Computed values

We ran RPA@PBEsol on tetragonal Ir2RuTi (space group P4/mmm) (remark: doubtful: it includes the strain energy of another functional's geometry) and found that its formation energy is -0.57 eV/atom.

When Sb4Te3 (space group R-3m) is calculated with MACE-MPA-0 (machine-learned potential), the formation energy is -0.10 eV/atom.

We ran DFT (PBEsol) on hexagonal BRh and found that its formation energy is -0.43 eV/atom.

We ran r2SCAN meta-GGA on triclinic ordered Li2ScAlSe1.5S2.5 (space group P1) (remark: doubtful: it includes the strain energy of another functional's geometry) and found that its formation energy is -1.58 eV/atom.

When orthorhombic Li3PSe4 (space group Pmn21) is calculated with HSE06 hybrid DFT, the formation energy is -0.88 eV/atom.

We ran r2SCAN+rVV10 on orthorhombic Co2Ta3V (space group Fmm2) and found that its formation energy is -0.12 eV/atom.

When Ge5Sn (space group Cmmm) is calculated with DFT (PBEsol), the formation energy is 0.24 eV/atom.

When Hf3GeN2 (space group P63/mmc) is calculated with HSE06 hybrid DFT (remark: doubtful: it includes the strain energy of another functional's geometry), the formation energy is -1.43 eV/atom.

When cubic AlNiPtTi (space group F-43m) is calculated with HSE06 hybrid DFT, the formation energy is -0.90 eV/atom.

We ran PET-OMAD-S (machine-learned potential) on tetragonal BiIn2P (space group I-42d) and found that its formation energy is -0.04 eV/atom.

When tetragonal Au4MgSb2 (space group P42/mnm) is calculated with r2SCAN-L (remark: doubtful: it includes the strain energy of another functional's geometry), the formation energy is -0.02 eV/atom.

When rhombohedral C2CuKN2 (space group R-3m) is calculated with HSE06 hybrid DFT, the formation energy is -0.10 eV/atom.

When tetragonal Hf4Ru3Zn (space group P4/mmm) is calculated with r2SCAN meta-GGA, the formation energy is -0.70 eV/atom.

When MgInSnP (space group P4mm) is calculated with BLYP, the formation energy is -0.15 eV/atom.

When monoclinic ordered Rb2Na0.5Li0.5BP2 (space group Cm) is calculated with WC, the formation energy is -0.39 eV/atom.

When tetragonal AgIn2LiTe4 (space group I-4) is calculated with HSE06 hybrid DFT (remark: doubtful: it includes the strain energy of another functional's geometry), the formation energy is -0.59 eV/atom.

We ran r2SCAN meta-GGA on trigonal Cl6CsMnY (space group P-31m) and found that its formation energy is -2.17 eV/atom.

We ran r2SCAN meta-GGA on trigonal CuF6InRb (space group P-31c) and found that its formation energy is -2.51 eV/atom.

We ran DFT (PBEsol) on monoclinic As4HfNi3PdTi2 (space group Pm) and found that its formation energy is -0.77 eV/atom.

When rhombohedral FIN2Sr4 (space group R-3m) is calculated with DFT (PBEsol), the formation energy is -1.59 eV/atom.

When orthorhombic BrGaS (space group Amm2) is calculated with SevenNet-0+D3(BJ) (machine-learned potential) (remark: doubtful: it relaxed to a cell whose proportions differ from the given one's by over 8%), the formation energy is -0.76 eV/atom.

When GeSn11 (space group P31m) is calculated with PET-OMAD-S (machine-learned potential), the formation energy is 0.01 eV/atom.

We ran RPA@r2SCAN on cubic CuRuScSn (space group F-43m) and found that its formation energy is -0.38 eV/atom.

We ran DFT (PBEsol) on NaLiTiF6 (space group P312) and found that its formation energy is -3.22 eV/atom.

When orthorhombic AuBa (space group Pnma) is calculated with PET-MAD-S 1.6 (machine-learned potential), the formation energy is -0.82 eV/atom.

We ran PET-MAD-S 1.6 (machine-learned potential) on monoclinic AuCa2CdZn4 (space group Pm) and found that its formation energy is -0.38 eV/atom.

When NaCuHgSiS4 (space group I-4) is calculated with PET-OMat-S+D3(BJ) (machine-learned potential), the formation energy is -0.64 eV/atom.

When Ca2ScCu4Ge3 (space group P-4m2) is calculated with DFT-LDA (remark: doubtful: it includes the strain energy of another functional's geometry), the formation energy is -0.42 eV/atom.

We ran DFT-LDA on orthorhombic Al4CuIrPt2 (space group Cmmm) (remark: doubtful: it includes the strain energy of another functional's geometry) and found that its formation energy is -0.76 eV/atom.

When orthorhombic Cu2GeS4Zn (space group Ama2) is calculated with r2SCAN+D3(BJ) (remark: doubtful: it includes the strain energy of another functional's geometry), the formation energy is -0.61 eV/atom.

When rhombohedral ordered In0.4Ga0.6P0.8Sb0.2 (space group R3m) is calculated with DFT (PBEsol), the formation energy is -0.21 eV/atom.

When monoclinic Pt2Se5TeV (space group Cm) is calculated with DFT (PBEsol), the formation energy is -0.42 eV/atom.